DFT results

| Formula | Symmetry | Case | Method | Remark | Result |
|---|---|---|---|---|---|
| BiCoO3 | R3c | +2% biaxial strain in the (0001) plane | DFT-PBEsol | - | E_strained − E_unstrained 8.414 meV per atom; ⟨σ_∥⟩ (tension positive) 6.408 GPa |
| Sc₂Hf₅ZrN₂ | Amm2, No. 38 | -2.25% biaxial strain parallel to (100) | PET-OMat-S (machine-learned potential) | - | E_strained − E_unstrained 13.38 meV per atom; ⟨σ_∥⟩ (tension positive) -5.345 GPa |
| ZrO2 | P42/nmc | -3% biaxial strain in the (100) plane | rigid-ion Morse (force field) | doubtful | E_strained − E_unstrained 37.79 meV per atom; ⟨σ_∥⟩ (tension positive) -19.48 GPa |
| Sb2Te3 | R-3m | -4.5% biaxial strain in the (0001) plane | DFT (LDA) | - | E_strained − E_unstrained 30.68 meV per atom; ⟨σ_∥⟩ (tension positive) -3.587 GPa |
| MgLaTl | P6̄2m, No. 189 | +1.6% [112̄0] uniaxial strain | PET-OMAD-S (machine-learned potential) | - | E_strained − E_unstrained 0.542 meV per atom; longitudinal stress in uniaxial tension (+) or compression (−) 0.553 GPa |
| quartz (silicon(IV) oxide) | P3₂21, No. 154 | +1.2% biaxial strain parallel to (0001) | r²SCAN+D4 | - | E_strained − E_unstrained 0.580 meV per atom; ⟨σ_∥⟩ (tension positive) 1.073 GPa |
| KTiSe₂ | R3m, No. 160 | -3% biaxial strain parallel to (0001) | PET-OMat-S (machine-learned potential) | - | E_strained − E_unstrained 12.15 meV per atom; ⟨σ_∥⟩ (tension positive) -2.737 GPa |
| TaNbO₅ | Pm, No. 6 | -0.75% [100] uniaxial strain | MACE-MPA-0 (machine-learned potential) | doubtful | E_strained − E_unstrained 0.450 meV per atom; longitudinal stress in uniaxial tension (+) or compression (−) -1.341 GPa |
| indium(II) telluride-II | - | -3% [001] uniaxial strain | PET-OMat-S (machine-learned potential) | - | E_strained − E_unstrained 5.129 meV per atom; longitudinal stress in uniaxial tension (+) or compression (−) -1.891 GPa |
| wurtzite InSb | P63mc | -0.5% biaxial strain in the (0001) plane | PET-OMAD-S+D3(BJ) (machine-learned potential) | - | E_strained − E_unstrained 0.426 meV per atom; ⟨σ_∥⟩ (tension positive) -0.418 GPa |
| Al₂NP | P3m1, No. 156 | +1.2% [11̄00] uniaxial strain | DFT-PBE | - | E_strained − E_unstrained 0.983 meV per atom; longitudinal stress in uniaxial tension (+) or compression (−) 1.825 GPa |
| BN (boron nitride) | P6₃/mmc, No. 194 | (0001) biaxial strain, ε_∥ = +1%, ε_⊥ = 0 | rVV10 | - | E_strained − E_unstrained 5.844 meV per atom; ⟨σ_∥⟩ (tension positive) 9.988 GPa |